First-principles data

Calculations on a vacancy of Hf in HfZrO4 (Pc) (polar orthorhombic phase, Hf and Zr in alternate (001) planes, charge -4, atom: Hf with 7 O at 2.05 to 2.23 Å, 3.5 Å from the defect) with r2SCAN ΔSCF (remark: such values missed their lab check, which had only other elements; the frozen core may make Hf's shifts 10 to 20% too large) yield a Hf 4f core-electron binding energy shift (ΔCEBE) relative to the pristine lattice of -0.78 eV, an initial-state term of ΔEB(Hf 4f) (defective minus perfect crystal) of -0.77 eV and a screening contribution to the Hf 4f binding-energy shift with respect to the pristine crystal of -0.01 eV.

With PBEsol ΔSCF on r2SCAN geometries, we obtain for C on O's site in monoclinic HfO2 (P21/c) (charge +4, on the O site with 3 Hf at 2.04 to 2.14 Å, atom: Hf with 6 O at 2.07 to 2.22 Å and 1 C at 2.38 Å, 2.2 Å from the defect) (remark: such values missed their lab check, which had only other elements; the frozen core may make Hf's shifts 10 to 20% too large) a Hf 4f core-electron binding energy shift (ΔCEBE) relative to the pristine lattice of 0.64 eV.

With HSE06 ΔSCF, we obtain for a Hf atom (bonded to 6 O at 1.92 to 2.63 Å; 1.7 Å into the amorphous HfO2 from the interface) in a stack of a-HfO2 on a-SiO2 (remark: atoms' shifts narrowly missed their lab check; one small model of the interface; the frozen core made Hf's shifts 21% too large in test molecules) a Hf 4f chemical shift from the average binding energy in the bulk-like region of the amorphous HfO2 of 0.18 eV.

Calculations on a Hf atom (bonded to 7 O at 2.02 to 2.32 Å; 3.1 Å from the defect's centre; 3.1 Å into the amorphous HfO2 from the electrode's outer plane) at Al on N's site (0.7 Å outside the electrode's outer plane) in a stack of TiN(001)–amorphous HfO2–TiN(001) junction with O added at an areal density of 5.2 nm⁻² with PBEsol ΔSCF on r2SCAN geometries (remark: atoms' shifts narrowly missed their lab check; one small model of the interface; the stack has a lower, rebuilt form; includes a wider rearrangement of the stack; atoms move off their sites; the frozen core made Hf's shifts 21% too large in test molecules) yield a Hf 4f binding energy shift with respect to the same atom without the defect of -0.09 eV, a contribution of initial-state effects to the hafnium 4f XPS shift compared with the same atom without the defect of -0.11 eV and a core-hole screening contribution to the Hf 4f shift with respect to the same atom in the absence of the defect of 0.02 eV.

Calculations on a Hf atom (bonded to 6 O at 1.92 to 2.23 Å; 3.0 Å from the defect's centre; 5.9 Å into the amorphous HfO2 from the interface) at interstitial H (charge +1; 4.7 Å into the amorphous HfO2 from the interface) in a stack of a-HfO2 on a-Al2O3 with HSE06 ΔSCF (remark: atoms' shifts narrowly missed their lab check; one small model of the interface; the frozen core made Hf's shifts 21% too large in test molecules) yield a Hf 4f core-electron binding energy shift (ΔCEBE), zeroed at the interior average of the amorphous HfO2 film without the defect of -0.17 eV.